Computed values

crystal	space group	case	functional	remark	magnetic moment [μB per atom]
Cr1 Cs2 F4	#139	-	r2SCAN+rVV10	not the ground state	0.0
Ti2Co2Pd2GaAl	P-4m2	-	r2SCAN	-	0.5
La2 Ni1 O6 Pt1	#12	spins up-up-down	HLE16	-	0.1
CrPt12Zn3	P4/mmm	-1.5% biaxial strain in the (001) plane	LDA (VWN)	-	0.1